Simulation summary

[r2SCAN+rVV10] Bi3SbTe2 in C2/c, (021) surface: specific surface energy = 0.4 J/m²